Simulation summary

r2SCAN+U gives monoclinic Na3V3O8 (C2/c) a highest magnetic moment on any atom of 1.46 Bohr magnetons, a saturation magnetisation μ_0M_s of 0.00 T and a lowest energy among non-FM spin configurations, referenced to FM of -2 meV per magnetic atom.
DFT (r2SCAN) gives rhombohedral CaNi3 (R-3m) (remark: the magnetic order is undecided) a highest magnetic moment on any atom of 0.51 Bohr magnetons, a saturation magnetisation μ_0M_s of 0.22 T, an absolute spin polarisation at the Fermi level of 53 % and a lowest energy among non-FM spin configurations, referenced to FM of 3 meV per magnetic atom.